DFT results

Formula; System; Theory; Remark; Result
unsupported (110) nanosheet of 4 cation layers taken from the Pbcn polymorph of TiO2 (isostructural with α-PbO2); planes indexed using lattice constants 4.5, 5.5, 4.9 Å, after adsorption of 2 HF on each face of the 35 Å² cell; r2SCAN+rVV10; not checked against measurements; "percentage change from bulk in the separation of cation layers 1 and 2 (labelled from the surface inwards, mean of upper and lower faces) 0.1 %; percentage change from bulk in the separation of cation layers 2 and 3 (labelled from the surface inwards, mean of upper and lower faces) 0.1 %"
free-standing (110) slab of nonpolar orthorhombic (Pbcn) Hf0.5Zr0.5O2 with 4 cation layers; Miller indices referred to a 5.0 × 5.7 × 5.2 Å cell, alternating Hf and Zr planes, 2 H2O adsorbed per 39 Å² cell on each surface; r2SCAN+rVV10; not checked against measurements; "percentage change from bulk in the separation of cation layers 1 and 2 (labelled from the surface inwards, mean of upper and lower faces) -0.1 %; percentage change from bulk in the separation of cation layers 2 and 3 (labelled from the surface inwards, mean of upper and lower faces) 0.0 %"
unsupported 6-cation-layer HfO2 (001) slab cleaved from the antipolar Pbca phase; Miller indices referred to a 10.0 × 5.2 × 5.0 Å cell, under +3% biaxial strain, clean surfaces; r2SCAN+rVV10; "this method missed its lab check; it may have no barrier to the lower form; only metastable"; "percentage change from bulk in the separation of cation layers 1 and 2 (labelled from the surface inwards, mean of upper and lower faces) 1.4 %; percentage change from bulk in the separation of cation layers 2 and 3 (labelled from the surface inwards, mean of upper and lower faces) 2.4 %; percentage change from bulk in the separation of cation layers 3 and 4 (labelled from the surface inwards, mean of upper and lower faces) 2.6 %"
free-standing (10-10) film of 4 cation layers cut from hexagonal (P-3m1) La2O3; 5 H2O adsorbed per side per 48 Å², (2×1) surface unit cell, indices of the 3.9 × 3.9 × 6.1 Å bulk cell; r2SCAN+rVV10; not checked against measurements; "percentage change from bulk in the separation of cation layers 1 and 2 (labelled from the surface inwards, mean of upper and lower faces) 2.6 %; percentage change from bulk in the separation of cation layers 2 and 3 (labelled from the surface inwards, mean of upper and lower faces) 0.3 %"